| Compound | Symmetry | Functional | Result | measured |
|---|---|---|---|---|
| Ag3ScCl6 (silver scandium chloride) | R-3 | r2SCAN meta-GGA | static dielectric constant 11 | - |
| SC16 GaAs | Pa-3 | r²SCANh | calculated Eg 0.2 eV | GaAs (cubic, F-43m): band gap 1.42 eV (direct) |
| LaY2LuO6 (lanthanum yttrium lutetium oxide) | P3m1 | HSE06 hybrid DFT | mean atomic volume 14 A^3/atom | - |
| Al7P4As3 | R3 | HSE06 hybrid DFT | calculated Eg 2.2 eV | - |
| AgGa2AsSe2 | I-4m2 | vdW-DF-C09 | formation energy per atom -0.3 eV/atom | - |
| BaMg2As2 | I4/mmm | DFT-LDA | mean atomic volume 24 A^3/atom | - |
| V2TiReS8 (vanadium titanium rhenium sulfide) | Pmm2 | rVV10 | lowest zone-center optical phonon frequency (negative if imaginary) 27.50 cm^-1 | - |
| TaNbVN3 | P-6 | optB88-vdW | DOS near EF (about ±0.2 eV) 0.259 states/eV per atom | - |